Crystal; Case; Functional; Remark; N_broken, slab bonds still broken between remaining atoms after relaxing; Number of bonds formed anew between the slab's remaining atoms, relaxed structure
initially bare Si(100), with buckled dimers (p(2×2)), after adding 13.5 F per nm²; one impact of a neutral 25 eV Ne atom, incident along the normal, aimed at a point 0.1 Å from the highest Si atom, on a line that passes 1.30 Å from F 0.8 Å above the top and 1.50 Å from F 0.6 Å above the top, slab at 0 K; RPBE molecular dynamics; "not checked against measurements; one trajectory, not a mean"; 2; 3